DFT results

Lu5In5Te8Se2 in #166 (gap: HSE06, wavelength: 365, period: 100, width: 30, height: 180) was studied in r2SCAN with the gap of HSE06, with independent particles, where its Re(ñ) of the film at 365 nm equals 4.06 and its extinction coefficient k of the film at 365 nm equals 2.49. Within r2SCAN+U with the gap of HSE06, with independent particles, Pt7VO16 in #12 (gap: HSE06, wavelength: 365, period: 100, width: 30, height: 150) is found to have a Re(ñ) of the film at 365 nm of 2.84 and an extinction coefficient k of the film at 365 nm of 1.03. Within r2SCAN, with independent particles, Sc15Ru20In4Ga in I4/m (gap: HSE06, wavelength: 365, period: 100, width: 30, height: 150) is found to have a Re(ñ) of the film at 365 nm of 3.51 and an extinction coefficient k of the film at 365 nm of 2.60. GaAlSb2 in #115 (gap: own, wavelength: 365, period: 100, width: 30, height: 150) was studied in r2SCAN with the gap of VASP's r2SCAN, with independent particles, where its Re(ñ) of the film at 365 nm equals 4.49 and its extinction coefficient k of the film at 365 nm equals 2.14. Within r2SCAN with the gap of G0W0@r2SCAN, with independent particles, Ca5Al2Sb6 in Pbam (gap: G0W0, wavelength: 365, period: 100, width: 30, height: 150) is found to have a Re(ñ) of the film at 365 nm of 4.14 and an extinction coefficient k of the film at 365 nm of 1.99. CaCu2O4 in #88 (gap: HSE06, wavelength: 365, period: 100, width: 30, height: 150) was studied in r2SCAN with the gap of HSE06, with independent particles, where its Re(ñ) of the film at 365 nm equals 3.38 and its extinction coefficient k of the film at 365 nm equals 0.91. Within r2SCAN, with independent particles, Sr2AuSi3 in #191 (gap: HSE06, wavelength: 365, period: 100, width: 30, height: 150) is found to have a Re(ñ) of the film at 365 nm of 2.90 and an extinction coefficient k of the film at 365 nm of 2.20. Within PBEsol, with independent particles, SrGe3Si4 in #166 (gap: HSE06, wavelength: 365, period: 100, width: 30, height: 150) is found to have a Re(ñ) of the film at 365 nm of 4.19 and an extinction coefficient k of the film at 365 nm of 3.18. CuNi3O7 in #2 (gap: own, wavelength: 365, period: 100, width: 30, height: 150) was studied in r2SCAN, with independent particles, where its Re(ñ) of the film at 365 nm equals 2.30 and its extinction coefficient k of the film at 365 nm equals 2.55. Zr2Ru3SbAs in #160 (gap: HSE06, wavelength: 365, period: 100, width: 30, height: 150) was studied in r2SCAN with the gap of HSE06, with independent particles, where its Re(ñ) of the film at 365 nm equals 3.97 and its extinction coefficient k of the film at 365 nm equals 2.76. HgCdAs4 in #20 (gap: G0W0, wavelength: 365, period: 100, width: 30, height: 150) was studied in r2SCAN+rVV10 with the gap of G0W0@r2SCAN, with independent particles, where its Re(ñ) of the film at 365 nm equals 3.40 and its extinction coefficient k of the film at 365 nm equals 2.56. Bi2SnS4 in Pnma (gap: own, wavelength: 365, period: 100, width: 30, height: 150) was studied in r2SCAN, with independent particles, where its Re(ñ) of the film at 365 nm equals 3.74 and its extinction coefficient k of the film at 365 nm equals 2.69. MoAlSi in #151 (gap: HSE06, wavelength: 365, period: 100, width: 30, height: 150) was studied in PBEsol, with independent particles, where its Re(ñ) of the film at 365 nm equals 4.02 and its extinction coefficient k of the film at 365 nm equals 2.40. Ta2W3Si10 in #139 (gap: HSE06, wavelength: 365, period: 100, width: 26, height: 150) was studied in r2SCAN, with independent particles, where its Re(ñ) of the film at 365 nm equals 4.08 and its extinction coefficient k of the film at 365 nm equals 2.43. RhTe3 in #14 (gap: HSE06, wavelength: 365, period: 100, width: 30, height: 150) was studied in r2SCAN+rVV10 with the gap of HSE06, with independent particles, where its Re(ñ) of the film at 365 nm equals 3.12 and its extinction coefficient k of the film at 365 nm equals 3.21. Within PBEsol, with independent particles, YMgAl in P63/mmc (gap: HSE06, wavelength: 365, period: 100, width: 30, height: 150) is found to have a Re(ñ) of the film at 365 nm of 2.27 and an extinction coefficient k of the film at 365 nm of 3.28. Within r2SCAN, with independent particles, PbSc2Te3Se in #62 (gap: own, wavelength: 365, period: 100, width: 30, height: 150) is found to have a Re(ñ) of the film at 365 nm of 3.11 and an extinction coefficient k of the film at 365 nm of 2.41. Ca12Al8Sb15As in #6 (gap: own, wavelength: 365, period: 100, width: 30, height: 150) was studied in r2SCAN with the gap of VASP's r2SCAN, with independent particles, where its Re(ñ) of the film at 365 nm equals 3.71 and its extinction coefficient k of the film at 365 nm equals 2.67. AgRh2Ir3Sb4Te2Se6 in #147 (gap: HSE06, wavelength: 365, period: 100, width: 30, height: 150) was studied in r2SCAN+rVV10, with independent particles, where its Re(ñ) of the film at 365 nm equals 3.57 and its extinction coefficient k of the film at 365 nm equals 2.42. Th4Ru7As6 in #229 (gap: HSE06, wavelength: 365, period: 100, width: 30, height: 150) was studied in PBEsol, with independent particles, where its Re(ñ) of the film at 365 nm equals 3.28 and its extinction coefficient k of the film at 365 nm equals 2.50. Within r2SCAN with the gap of HSE06, with independent particles, TaNb2VIr4Ge4 in #25 (gap: HSE06, wavelength: 365, period: 100, width: 27, height: 150) is found to have a Re(ñ) of the film at 365 nm of 4.05 and an extinction coefficient k of the film at 365 nm of 2.45. Li5Cd4SnSb3 in P-42m (gap: HSE06, wavelength: 365, period: 100, width: 30, height: 150) was studied in r2SCAN with the gap of HSE06, with independent particles, where its Re(ñ) of the film at 365 nm equals 3.89 and its extinction coefficient k of the film at 365 nm equals 2.79. CaCoRh2O5 in Cmcm (gap: own, wavelength: 365, period: 100, width: 30, height: 150) was studied in r2SCAN+U, with independent particles, where its Re(ñ) of the film at 365 nm equals 2.85 and its extinction coefficient k of the film at 365 nm equals 1.29. Zr2TiIr3BiSb2 in #119 (gap: G0W0, wavelength: 365, period: 100, width: 30, height: 150) was studied in r2SCAN with the gap of G0W0@r2SCAN, with independent particles, where its Re(ñ) of the film at 365 nm equals 3.62 and its extinction coefficient k of the film at 365 nm equals 2.61. Within r2SCAN, with independent particles, LaIr3B2 in P6/mmm (gap: HSE06, wavelength: 365, period: 100, width: 30, height: 150) is found to have a Re(ñ) of the film at 365 nm of 3.14 and an extinction coefficient k of the film at 365 nm of 2.61.